Calculated properties

1. AuSnAs in No. 156, (11-20) face, 7.8 Å thick: HSE06 hybrid DFT density of states within about 0.2 eV of the Fermi level 0.338 states/eV per atom
2. Sc2CoGa in No. 225: DFT (PBEsol) (remark: not the ground state) density of states within about 0.2 eV of the Fermi level 0.629 states/eV per atom, mean Fermi velocity 4.183 10⁵ m/s, spin polarisation near the Fermi level -2.10 %, shear modulus (Hill average) 44.27 GPa, Young's modulus (Hill average) 116.5 GPa, elastic constant C11 151.4 GPa
3. Mn2Fe3Co2, thin film exposing the (110) face, ~11 Å thick, indexed on the ordered crystal's axes, outermost Co replaced by Ni: r2SCAN meta-GGA density of states within about 0.2 eV of the Fermi level 0.555 states/eV per atom, spin polarisation near the Fermi level -44.50 %, largest spin moment on one atom 3.854 μB
4. Rh4Ni in I4/m, (110) surface, 12.5 Å film: HSE06 hybrid DFT density of states within about 0.2 eV of the Fermi level 1.015 states/eV per atom
5. IrCu3 in P63/mmc, (10-10) surface, 13.4 Å film: DFT (PBEsol) density of states within about 0.2 eV of the Fermi level 1.023 states/eV per atom
6. NbCoGe in No. 186: DFT (PBEsol) (remark: doubtful: the average over energy may be far from the value at the Fermi level itself, and can even change the other way) density of states within about 0.2 eV of the Fermi level 0.275 states/eV per atom
7. Hf2Zr3N5 in I4/mmm: vdW-DF2 density of states within about 0.2 eV of the Fermi level 0.334 states/eV per atom
8. VMo2 in No. 63, (0 1 0) face, 19.5 Å thick: r2SCAN meta-GGA (remark: doubtful: the k-mesh, or the interpolation on it, may be too coarse) density of states within about 0.2 eV of the Fermi level 0.626 states/eV per atom
9. Ag3Sn in No. 44, (1 0 0) face, 9.4 Å thick: DFT-LDA (remark: doubtful) density of states within about 0.2 eV of the Fermi level 0.464 states/eV per atom
10. UIrSi3 in No. 107, (1 0 0) face, 8.2 Å thick: r2SCAN meta-GGA density of states within about 0.2 eV of the Fermi level 0.587 states/eV per atom, spin polarisation near the Fermi level 43.36 %, largest spin moment on one atom 2.480 μB
11. V8W in No. 139, (1 0 1) face, 8.5 Å thick: r2SCAN+D3(BJ) density of states within about 0.2 eV of the Fermi level 1.302 states/eV per atom
12. SrPdSb in P-6m2, (11-20) surface, 4.5 Å film: DFT (PBEsol) density of states within about 0.2 eV of the Fermi level 0.955 states/eV per atom
13. TaW2Mo in No. 44: HSE06 hybrid DFT density of states within about 0.2 eV of the Fermi level 0.308 states/eV per atom, mean Fermi velocity 8.695 10⁵ m/s
14. SrNbO3 in No. 62, (0 0 1) face, 11.3 Å thick: TM density of states within about 0.2 eV of the Fermi level 0.422 states/eV per atom
15. Pt5Pd in No. 123, (1 1 0) face, 7.8 Å thick: r2SCAN meta-GGA density of states within about 0.2 eV of the Fermi level 1.624 states/eV per atom
16. PdAu3 in No. 194: DFT (PBEsol) density of states within about 0.2 eV of the Fermi level 0.316 states/eV per atom
17. CrPd2Au6 in C2/m, (001) surface, 12.1 Å film: r2SCAN meta-GGA (remark: not the ground state) density of states within about 0.2 eV of the Fermi level 0.461 states/eV per atom, spin polarisation near the Fermi level 32.99 %, largest spin moment on one atom 3.771 μB
18. Sc4Ir3Ag in No. 166, (11-20) face, 11.4 Å thick: DFT (PBEsol) density of states within about 0.2 eV of the Fermi level 0.556 states/eV per atom
19. Mg3Pt7, thin film exposing the (100) face, ≈14-Å-thick layer, film plane {110} in the underlying cubic frame, outermost Mg exchanged for In: DFT (PBEsol) density of states within about 0.2 eV of the Fermi level 0.573 states/eV per atom
20. copper germanide in No. 221: HSE06 hybrid DFT density of states within about 0.2 eV of the Fermi level 0.244 states/eV per atom, mean Fermi velocity 12.60 10⁵ m/s
21. Pd2Ge in No. 139, (1 0 0) face, 13.9 Å thick: HSE06 hybrid DFT density of states within about 0.2 eV of the Fermi level 0.304 states/eV per atom
22. Ti2MoAu in No. 123, (1 1 0) face, 11.3 Å thick: r2SCAN meta-GGA density of states within about 0.2 eV of the Fermi level 0.816 states/eV per atom
23. LaScRhSi2 in No. 119, (1 0 0) face, 6.2 Å thick: r2SCAN+SOC density of states within about 0.2 eV of the Fermi level 0.595 states/eV per atom
24. trinickel aluminide in No. 59, (1 0 0) face, 6.1 Å thick: HSE12s density of states within about 0.2 eV of the Fermi level 0.489 states/eV per atom
25. LaZnNiGe2 in No. 119, (1 0 0) face, 4.1 Å thick: r2SCAN+rVV10 density of states within about 0.2 eV of the Fermi level 0.362 states/eV per atom
26. La2CoPtGe4 in No. 38, (1 1 0) face, 6.1 Å thick: DFT (PBEsol) density of states within about 0.2 eV of the Fermi level 0.569 states/eV per atom
27. Zr2BN in Cmcm: r2SCAN+rVV10 density of states within about 0.2 eV of the Fermi level 0.279 states/eV per atom
28. CoGaGe in No. 216, (1 1 0) face, 5.9 Å thick: BEEF-vdW (remark: doubtful) density of states within about 0.2 eV of the Fermi level 0.875 states/eV per atom
29. TaAl6 in No. 139, (1 0 1) face, 8.4 Å thick: DFT (PBEsol) density of states within about 0.2 eV of the Fermi level 0.586 states/eV per atom
30. Hf2Co4Ga3 in No. 12, (0 0 1) face, 7.8 Å thick: r2SCAN meta-GGA (remark: doubtful: the cells may be in different spin or electronic states, so their differences needn't come from the stated change) density of states within about 0.2 eV of the Fermi level 0.473 states/eV per atom, spin polarisation near the Fermi level -70.29 %
31. rubidium tetrachlorochromate(II) in No. 139, (1 0 0) face, 12.4 Å thick: r2SCAN+rVV10 density of states within about 0.2 eV of the Fermi level 0.102 states/eV per atom, spin polarisation near the Fermi level 100 %, largest spin moment on one atom 3.669 μB
32. ScGeO in P4/nmm, (100) surface, 5.5 Å film: vdW-DF-C09 (remark: doubtful) density of states within about 0.2 eV of the Fermi level 0.241 states/eV per atom